Simulation summary

## one tungsten atom on an unsupported 1T-phase PtSe<sub>2</sub> monolayer with one selenium vacancy on the upper side, where it lands from below
r2SCAN+rVV10 results
Bader charge on the W atom: 1.01 e
Hirshfeld spin moment of W: 2.00 μB
total magnetization: 4 μB
shortest W-Se distance: 2.34 Å
shortest W-Pt distance: 2.85 Å

## bare W(110), surface W atom (bonded to 10 W, and to Cl and Hf of the adsorbate; 0.1 Å above the adsorbate-free surface's top heavy atom; one of 3 alike) beside intact adsorbed HfCl4, coverage 0.88 per nm²
r2SCAN on r2SCAN+rVV10 geometries results
initial-state Bader charge of W (no core hole): 0.20 e
Bader charge of W with the core hole (hole charge included): -0.40 e
spread of initial-state W 4f7/2 binding-energy shifts over like sites (maximum minus minimum): 0.11 eV

## titanium diboride (TiB<sub>2</sub>) in P6/mmm, no. 191, substitutional W impurity at the Ti site (W<sub>Ti</sub>)
r2SCAN results
Bader charge on W: 1.12 e
local magnetic moment on W: 0.0 μB
defect relaxation volume: -0.2 Å^3
minimum W-B distance: 2.39 Å
minimum W-Ti distance: 3.02 Å

## bare RuAl(110) surface, W atom (in F4W; bonded to 4 F, and to Ru of the surface) of reacted WF6 (split into F4W (on Al and Ru) and 2 × F (on Al and Ru)), coverage 1.00 per nm²
r2SCAN on r2SCAN+rVV10 geometries results
remark: other products may be lower
initial-state Bader charge of W (no core hole): 2.25 e
Bader charge of W with the core hole (hole charge included): 1.85 e
screening electrons gained by the adsorbate with the core hole (Bader count, which overstates charge transfer): 1.27